r²SCAN predicts that a complex of C replacing O and C replacing O in alpha-quartz SiO2 (space group No. 154) has a binding energy (C_O^{0} + C_O^{0} -> (C_O-C_O)^{0}, > 0 is attractive) of 4.40 eV and a binding energy (C_O^{-} + C_O^{0} -> (C_O-C_O)^{-}, > 0 is attractive) of 3.62 eV.